Crystal & Space group & Functional & Result \\
\hline
Ag₂Pd₃Y₂ & C2/m, monoclinic & DFT-r2SCAN & yttrium 4d density of states at the Fermi energy per eV per yttrium atom 0.71; palladium 4d density of states at the Fermi energy per eV per palladium atom 0.18; silver 4d density of states at the Fermi energy per eV per silver atom 0.051 \\
SrCdS₂O₈ & P-3, trigonal & DFT-r2SCAN & atomic volume 14 Å³/atom \\
K₃CmSb₂O₆ & P-3m1, trigonal & DFT-r2SCAN & splitting between the top valence band and the next same-spin band 0.12 eV \\
CuPtSc₂ & Fm-3m, cubic & DFT-r2SCAN & distance between the nearest scandium and copper atoms 2.82 angstrom; distance between the nearest scandium and platinum atoms 2.82 angstrom \\
Rb2SeBr6 & Fm-3m & r2SCAN+rVV10 & V_zz(Rb) 0.00 ×10²¹ V/m²; V_zz(Se) 0.00 ×10²¹ V/m²; V_zz(Br) 47.0 ×10²¹ V/m²; asymmetry parameter η of the Br EFG tensor 0.00; Br quadrupolar coupling constant C_Q (absolute value) 351 MHz; Br NQR frequency ν_NQR (highest line) 175 MHz \\
Ni5Pt6Ga & Immm & DFT-r2SCAN & distance between the nearest nickel and platinum atoms 2.60 angstrom; distance between the nearest platinum and gallium atoms 2.64 angstrom \\
YbVO3 & P-1 & DFT-HSE06 & theoretical lowest direct bandgap 1.44 eV \\
CaYRhPt & F-43m & DFT-r2SCAN & calcium 3d density of states at the Fermi energy per eV per calcium atom 0.18; yttrium 4d density of states at the Fermi energy per eV per yttrium atom 0.31; rhodium 4d density of states at the Fermi energy per eV per rhodium atom 0.49; platinum 5d density of states at the Fermi energy per eV per platinum atom 0.18 \\